First-principles data

BEEF-vdW run on Sc6Zn5Si (Cmmm), neutral Sc vacancy (8-fold site), 36-atom cell, from the pure elements (remark: doubtful: it includes the strain energy of another functional's geometry) finished: defect formation energy = 1.87 eV
GGA-PBEsol run on Ba2CdSe2F2 (P-4m2), neutral vacant barium site, supercell size: 28 atoms, reference: pure elements finished: defect formation energy = 7.06 eV
HSE06 run on Ca2RhPt3 (R-3m), neutral O interstitial, 24-atom cell, from the pure elements (remark: doubtful: it includes the strain energy of another functional's geometry) finished: defect formation energy = -0.43 eV
LDA run on Sc2NiAl8 (P4/mmm), neutral nickel antisite on the aluminum site (site 3 of 3), supercell size: 44 atoms, reference: pure elements (remark: doubtful: it includes the strain energy of another functional's geometry) finished: defect formation energy = 0.04 eV
r²SCAN run on ScInAl2N4 (P3m1), neutral Li interstitial, 32-atom cell, from the pure elements finished: defect formation energy = 1.47 eV
SevenNet-l3i5+D3(BJ) (machine-learned potential) run on InGa5PSb5 (P3m1), neutral vacant gallium site (site 5 of 5), supercell size: 36 atoms, reference: pure elements finished: defect formation energy = 0.98 eV
HSE06 run on Mn2ZnC (P63/mmc), neutral manganese antisite on the zinc site, supercell size: 32 atoms, reference: pure elements (remark: doubtful: it includes the strain energy of another functional's geometry) finished: defect formation energy = 0.38 eV
optPBE-vdW run on BaRh2Zn2 (I4/mmm), neutral vacant rhodium site, supercell size: 25 atoms, reference: pure elements (remark: doubtful: it includes the strain energy of another functional's geometry) finished: defect formation energy = 0.18 eV
PET-MAD-S 1.6 (machine-learned potential) run on Cd3Zn5S5Se3 (P1), neutral sulfur antisite on the selenium site (next to 3 Cd and 1 Zn), supercell size: 32 atoms, reference: pure elements finished: defect formation energy = -0.31 eV
r2SCAN+SOC run on SrRu2IrGa4 (R-3m), neutral Sr vacancy, 32-atom cell, from the pure elements (remark: doubtful: it includes the strain energy of another functional's geometry) finished: defect formation energy = 3.49 eV
WC run on WSn3S4Se4 (Cm), neutral vacant sulfur site (site 2 of 3), supercell size: 24 atoms, reference: pure elements (remark: doubtful: it includes the strain energy of another functional's geometry) finished: defect formation energy = 1.84 eV
SevenNet-l3i5 (machine-learned potential) run on TaRhCu4 (F-43m), neutral copper antisite on the tantalum site, supercell size: 24 atoms, reference: pure elements finished: defect formation energy = 1.28 eV
PET-OMat-S (machine-learned potential) run on SrIrIn6 (Pmma), neutral Ir vacancy, 32-atom cell, from the pure elements finished: defect formation energy = 0.92 eV
GGA-PBEsol run on Mg3Y2Si3N8 (Pm), neutral vacant silicon site (site 2 of 2), supercell size: 32 atoms, reference: pure elements (remark: doubtful) finished: defect formation energy = 11.06 eV
SevenNet-l3i5 (machine-learned potential) run on Hf2TiS6, neutral sulfur antisite on the hafnium site in a sheet, supercell size: 36 atoms, reference: pure elements finished: defect formation energy = 6.38 eV
SOGGA11 run on Cr3Co (Pm-3n), neutral vacant chromium site, Cr-rich limit, 32-atom supercell (remark: doubtful: it includes the strain energy of another functional's geometry) finished: defect formation energy = 1.62 eV